First-principles data

When La₂MgMnO₆ (R3̄) is calculated with r2SCAN+U, the maximum phonon wavenumber is 723 cm^-1, the first moment of the normalized phonon density of states is 343 cm^-1, the Debye temperature from the mean phonon frequency is 658 K, the largest phonon DOS gap is 35 cm^-1, the ZPE is 63.8 meV per atom and the specific heat capacity at constant volume cV (T = 298 K) is 0.428 kJ/(kg K).
When GaMoO₃ (C2/c) is calculated with r2SCAN+U, the specific heat capacity at constant volume cV (T = 298 K) is 0.437 kJ/(kg K).
We ran HSE06 with spin–orbit coupling on electron carriers in Ag₃InGa₂Se₆ (I4̄) and found that its thermopower S with 1e+18 carriers/cm³ at 600 K is -311 uV/K, its thermopower S with 1e+19 carriers/cm³ at 600 K is -137 uV/K and its thermopower S with 1e+20 carriers/cm³ at 600 K is -41 uV/K.
We ran r2SCAN+rVV10 on AgZnTe₂ (I4̄2d) (at T = 300 K) and found that its force from third-order IFCs as % of that from second-order IFCs at classical thermal displacements is 28, its 4ph percentage of the scattering rate of heat-carrying modes is 27 and its tunnelling contribution as a percentage of thermal conductivity is 5.